Q: What does GGA-PBEsol give for Br$_{2}$Cl$_{4}$Cs$_{2}$Zr in C2/m, monoclinic?
A: The enthalpy of formation is -1.99 eV/atom.

Task: estimate the vdW-DF2 result for WS$_{3}$ (tungsten(VI) sulfide) in P6/mmm, hexagonal (remark: doubtful: it includes the strain energy of another functional's geometry).
Answer: enthalpy of formation -0.20 eV/atom

Task: estimate the BEEF-vdW result for AlCoLuNiZr in Pmm2, orthorhombic (remark: doubtful: it includes the strain energy of another functional's geometry).
Answer: enthalpy of formation -0.47 eV/atom

Task: estimate the BEEF-vdW result for the lanthanum platinum silicide LaPtSi$_{2}$ in Cmcm, orthorhombic (remark: doubtful: it includes the strain energy of another functional's geometry).
Answer: enthalpy of formation -0.97 eV/atom

Q: What does r2SCAN+rVV10 give for CaLa$_{4}$Zn$_{5}$ intermetallic in P4/mmm, tetragonal?
A: The enthalpy of formation is -0.30 eV/atom.

Task: estimate the HSE result for C$_{3}$Si$_{4}$Sn$_{3}$ in Cm, monoclinic (remark: doubtful: it includes the strain energy of another functional's geometry).
Answer: enthalpy of formation 0.41 eV/atom

Task: estimate the LDA result for HfNbSSeTe$_{2}$ in P1, triclinic (remark: doubtful: it includes the strain energy of another functional's geometry).
Answer: enthalpy of formation -0.97 eV/atom

Q: What does PET-OMat-S (machine-learned potential) give for FeCo9 in P-6m2?
A: The enthalpy of formation is 0.02 eV/atom.

Task: estimate the r²SCAN result for BaNb$_{2}$O$_{6}$ (barium metaniobate) in Pbam, orthorhombic.
Answer: enthalpy of formation -3.18 eV/atom

Q: What does r²SCAN give for Ru4Ir5Co3 in P3m1 (remark: doubtful: it includes the strain energy of another functional's geometry)?
A: The enthalpy of formation is 0.10 eV/atom.

Task: estimate the PET-MAD-S 1.6 (machine-learned potential) result for Ga$_{2}$Rb$_{2}$SSe$_{3}$ in P1, triclinic.
Answer: enthalpy of formation -1.16 eV/atom

Q: What does GGA-PBEsol give for FeOsIn6 in Pmn21?
A: The enthalpy of formation is 0.01 eV/atom.